r2SCAN+rVV10 on rev-vdW-DF2 geometries predicts that an ordered monolayer of the phosphonic acid C8H19O3P (R-PO(OH)2 → RPO3H* + ½ H2, R = octyl) on adsorbate-free Co(0001) surface (4.76 molecules per nm², 1 per cell) (remark: not checked against measurements; uncertain by about 0.2 μB) has a change in the ferromagnetic slab's spin magnetic moment on monolayer formation of 0.3 μB per molecule.